Computed values

r2SCAN+rVV10 predicts that the reaction O-BCl2* + NH3 → O-BCl(NH2)* + HCl (co-reactant's ligand exchange; following O-H* + BCl3 → O-BCl2* + HCl; the grafted B is bonded to one O of the surface) on silanol-terminated SiO<sub>2</sub>(101) in the α-cristobalite structure, α<sub>OH</sub> = 4.9 OH/nm² (single silanols only) (periodic surface cell, 1.63 nm²) (remark: not checked against measurements; other bonds change too) has an energy change on going from the separated reactants to the separated products of -0.36 eV.

rev-vdW-DF2 gives the reaction CH3C(CH3)N* + O* → CH3C(CH2)N* + OH* on Mo(111) (remark: not checked against measurements) a Δ<sub>r</sub>E for separately adsorbed species of 0.11 eV.

r2SCAN+rVV10//rev-vdW-DF2 gives the H-transfer step from adsorbed CH<sub>3</sub>C(C)C(CH<sub>2</sub>)CH<sub>3</sub> to the Ru(0001) surface, CH<sub>3</sub>C(C)C(CH<sub>2</sub>)CH<sub>3</sub>* → CH<sub>3</sub>C(C)C(CH)CH<sub>3</sub>* + H* (remark: not checked against measurements) a Δ<sub>r</sub>E for separately adsorbed species of -0.62 eV.

optB88-vdW//rev-vdW-DF2 predicts that the H-transfer step from adsorbed CH<sub>3</sub>NHC to the Ir(111) surface, CH<sub>3</sub>NHC* → CH<sub>3</sub>NC* + H* (remark: not checked against measurements) has a Δ<sub>r</sub>E for separately adsorbed species of 0.33 eV.

optB88-vdW//r2SCAN+rVV10 gives the reaction O-H* + SiMe3Cl → O-SiMe3* + HCl (SiMe3Cl = chlorotrimethylsilane) on OH-terminated amorphous HfO<sub>2</sub> (6.7 OH nm⁻²) (simulation cell cross-section 1.19 nm²) (remark: not checked against measurements; one patch of a glass that a learned potential made) a ΔE<sub>r</sub> for non-interacting reactants going to non-interacting products of -0.25 eV.

RPBE//rev-vdW-DF2 predicts that the H-transfer step from adsorbed CCH<sub>2</sub>CH<sub>2</sub>CH(O)CHC to the W(110) surface, CCH<sub>2</sub>CH<sub>2</sub>CH(O)CHC* → CCHCH<sub>2</sub>CH(O)CHC* + H* (remark: not checked against measurements) has a Δ<sub>r</sub>E for separately adsorbed species of -0.24 eV.

rev-vdW-DF2 gives bond cleavage in Si<sub>3</sub>H<sub>8</sub>* yielding SiH<sub>3</sub>SiH<sub>2</sub>* and SiH<sub>3</sub>* on a hexagonal MoSi<sub>2</sub>(10-11) surface terminated by Si atoms (remark: not checked against measurements; a bond is so stretched that an adsorbate may be little more than its pieces) a Δ<sub>r</sub>E for separately adsorbed species of -1.42 eV.

HSE06-D3(BJ)//r2SCAN+rVV10 predicts that the reaction O-H* + Hf(OiPr)4 → O-Hf(OiPr)3* + iPrOH (Hf(OiPr)4 = tetraisopropoxohafnium) on β-Si<sub>3</sub>N<sub>4</sub>(0001) slab carrying 6.0 OH and 6.0 NH surface groups per nm² (simulation cell cross-section 1.50 nm²) (remark: not checked against measurements; the slab has a lower form) has a ΔE<sub>r</sub> for forming the adsorbed products from the non-interacting reactants of -1.69 eV, a ΔE<sub>r</sub> for non-interacting reactants going to non-interacting products of -0.87 eV and an energy of desorption of the volatile product of 0.82 eV.

r2SCAN+rVV10//rev-vdW-DF2 gives the O-transfer step from adsorbed OBO to the Rh(211) surface, OBO* → BO* + O* (remark: not checked against measurements; the slab's lower magnetic state isn't used) a Δ<sub>r</sub>E for separately adsorbed species of 0.34 eV.

rev-vdW-DF2//r2SCAN+rVV10 predicts that the reaction OH* + phenol → OPh* + H2O on OH-terminated amorphous Al<sub>2</sub>O<sub>3</sub> (7.2 OH nm⁻²) (simulation cell cross-section 1.11 nm²) (remark: not checked against measurements; one patch of a glass that a learned potential made; other bonds change too; the slab has a lower form) has a ΔE<sub>r</sub> for non-interacting reactants going to non-interacting products of -0.47 eV and an energy of desorption of the volatile product of 0.16 eV.

RPBE//rev-vdW-DF2 predicts that the reaction chain-C6* → CCCCC* + C* on Si-terminated NiSi2(111) (chain-C6: a chain of bare carbon atoms) (remark: not checked against measurements; the surface itself rearranges) has a Δ<sub>r</sub>E for separately adsorbed species of 1.49 eV.

RPBE//rev-vdW-DF2 predicts that the elementary step CH<sub>2</sub>CC* → CHCC* + H* at the Ni/Si-terminated (111) surface of NiSi (remark: not checked against measurements) has a Δ<sub>r</sub>E for separately adsorbed species of -0.20 eV.

rev-vdW-DF2 predicts that the surface reaction CH<sub>3</sub>NCH(O)O_ads → CH<sub>3</sub>N_ads + HCOO_ads over Cu(111) (remark: not checked against measurements) has a Δ<sub>r</sub>E for separately adsorbed species of -1.12 eV.

optB88-vdW//r2SCAN+rVV10 predicts that the reaction OH* + aniline → NHPh* + H2O on amorphous Si<sub>2</sub>N<sub>2</sub>O substrate exposing 1.7 NH<sub>2</sub>, 3.4 OH and 3.4 NH sites per square nanometer (simulation cell cross-section 1.18 nm²) (remark: not checked against measurements; its edge-sharing tetrahedra may be unusually reactive; one patch of a glass that a learned potential made; the slab has a lower form) has a ΔE<sub>r</sub> for forming the adsorbed products from the non-interacting reactants of -0.46 eV, a ΔE<sub>r</sub> for non-interacting reactants going to non-interacting products of 0.03 eV and an energy of desorption of the volatile product of 0.49 eV.

rev-vdW-DF2//r2SCAN+rVV10 gives the etch step F2(g) → F (on a further Si and a further Si) + F (on a further Si), with the surface's Si-Si parted (the first reaction of F2 near the Si-Si back bond of (*Si)SiF3; once the site has reacted with 2 F2; Ge in place of one of the site's Si neighbours) on Si(100)-(2×1):F with one F on each dimer atom (1.18 nm^2 surface supercell) (remark: not checked against measurements; a ligand bridges two atoms, which the equation doesn't show) an energy of reaction, separated reactants to product of -5.56 eV.

optB88-vdW//rev-vdW-DF2 gives the reaction Ni(Me-amd)2* + H* → Ni(Me-amd)* + HMe-amd* on Ni-terminated δ-Ni2Si(100) (axes b < a < c) (HMe-amd: N,N'-dimethylacetamidine, Me-amd: N,N'-dimethylacetamidinate) (remark: this method puts whole depositions too far uphill) a Δ<sub>r</sub>E for separately adsorbed species of -0.36 eV.